{"compound": "CsHgTaCl6", "space_group": "P312, no. 149", "method": "r²SCAN+rVV10", "occupied Cl 3p band center relative to the valence band maximum [eV]": -3.01}
{"compound": "Na3Ba2EuBiSb2", "space_group": "Amm2, no. 38", "method": "r²SCAN+rVV10", "occupied Bi 6s band center relative to the valence band maximum [eV]": -10.54, "Bi 6p PDOS per atom integrated over occupied states": 4.6, "occupied Bi 6p band center relative to the valence band maximum [eV]": -1.96, "Sb 5s PDOS per atom integrated over occupied states": 1.7, "occupied Sb 5s band center relative to the valence band maximum [eV]": -8.75, "Sb 5p PDOS per atom integrated over occupied states": 4.6}
{"compound": "Rb3ScCr2S6", "space_group": "C2/m, no. 12", "method": "r2SCAN meta-GGA", "occupied S 3p band center relative to the valence band maximum [eV]": -2.18}
{"compound": "Rb3CeBr6", "space_group": "P2_1/c, no. 14", "method": "r²SCAN+U", "occupied Br 4p band center relative to the valence band maximum [eV]": -2.21}
{"compound": "NaTlFeCl5", "space_group": "C2/c, no. 15", "method": "r²SCAN+U+rVV10", "occupied Cl 3p band center relative to the valence band maximum [eV]": -1.86}
{"compound": "La3PoI7", "space_group": "P3m1", "method": "r²SCAN+rVV10", "occupied I 5p band center relative to the valence band maximum [eV]": -1.67}
{"compound": "CsPaH2Br8", "space_group": "P-1, no. 2", "method": "r²SCAN+rVV10", "occupied H 1s band center relative to the valence band maximum [eV]": -4.65, "Br 4p PDOS per atom integrated over occupied states": 5.2, "occupied Br 4p band center relative to the valence band maximum [eV]": -1.27}
{"compound": "Tl2CdI2Cl2", "space_group": "I4/mmm", "method": "r²SCAN+rVV10", "occupied I 5p band center relative to the valence band maximum [eV]": -0.77, "Cl 3p PDOS per atom integrated over occupied states": 5.6, "occupied Cl 3p band center relative to the valence band maximum [eV]": -2.43}